Computed values

[HSE06 hybrid DFT] Heusler MnCo2Sn, +0.5% (111) biaxial strain: calculated band-gap energy = 0.0 eV